Computed values

BiCu3S4 (#121) by DFT-r2SCAN → DOS within ~0.4 eV of E_F 0.590 states/eV per atom
AuC2Nb4S (#187) by DFT-HSE06 → DOS within ~0.2 eV of E_F 0.272 states/eV per atom
BaBiO6SrTa (#146) by r²SCAN+D3(BJ)-ATM → static ε_r 68
Br6Cs2LiSb (#225) by SCAN → V/N 34 Å^3/atom
GeHf (#11) by DFT (LDA) → DOS within ~0.4 eV of E_F 0.362 states/eV per atom
CrN4Ti3 (#221) by WC → net magnetic moment μ 0.3 μ_B/atom
AlBr6RbZn (#149) by RS-DDH → calculated direct gap E_g,dir 5.995 eV
ordered Ga0.75Al0.25P0.25Sb0.75 (#8), -2% biaxial strain in the (010) plane by PET-OMat-S (machine-learned potential) → V/N 27 Å^3/atom
KTl2TaO4 (Cm), -1.5% biaxial strain in the (001) plane, other dimensions held by AK13 → calculated direct gap E_g,dir 4.612 eV
Ti3ZnAl2 (P4/mmm) by DFT-HSE06 → bulk modulus 118 GPa
ordered Hg0.375Zn0.625S0.625Se0.375 (#156) by Stillinger-Weber (force field) → softest optical mode frequency at q = 0 (negative if unstable) 23.20 1/cm
iron monoboride (#187), +2.25% biaxial strain in the (11-20) plane by DFT (LDA) (remark: without LO-TO splitting) → highest Γ-point phonon frequency 619 1/cm
WC-type ruthenium monoboride by PBEsol+DMFT → largest local d moment surviving at long times in the paramagnet 0.000 μ_B, highest instantaneous on-site magnetic moment of the d electrons 1.508 μ_B, quasiparticle mass renormalization 1.127
InN5Sc2Y2 (#160) by DFT-r2SCAN → harmonic mean of the directional hole effective masses 0.434 m0
HfZnNiAl (F-43m) by SevenNet-l3i5 (machine-learned potential) → enthalpy of formation -0.4 eV per atom
Al3GaN5Y (#44), on the lattice of InGaAl3N5 by HSE06+BSE → binding energy of the lowest zero-momentum exciton 0.351 eV, refractive index n at 589 nm with electron-hole interaction 2.334
PdV2 (#69) by DFT-PBEsol → electrical resistivity at 300 K 31 μΩ-cm
CaSeSnSr2Te3 (#6) by HISS → calculated bandgap 2.5 eV
AgLaSSe2Sr (#63) by DFT-HSE06 → softest optical mode frequency at q = 0 (negative if unstable) 48.15 1/cm
Au2Ga2GeO6 (#12), at 9 GPa by DFT-PBEsol (remark: without LO-TO splitting) → highest Γ-point phonon frequency 722 1/cm
MoSe3TeZr (#156), -0.5% biaxial strain in the (0001) plane by HSE03 → DOS within ~0.2 eV of E_F 0.307 states/eV per atom
ordered Sc0.25Al0.75N (#6), +1% biaxial strain in the (100) plane by DD-RSH-CAM → calculated direct gap E_g,dir 5.306 eV
MgPbSn2Te4 (P2/m), +1.5% biaxial strain in the (001) plane by SCAN → E(ε) − E(0) 2.789 meV per atom, average in-plane stress (tensile positive) 0.960 GPa
ZrMoTi2Si4 (Pm) by r²SCAN+SOC → enthalpy of formation -0.7 eV per atom